O hopping along Si⁰-Si²⁺-O at a Si(111)/SiO2 interface, model D (entry 21: Si-Si 2.40 Å, Si-O-Si 129°) at -1.5% strain / r2SCAN (VASP, on a learned potential's structure) / migration barrier 6.31 eV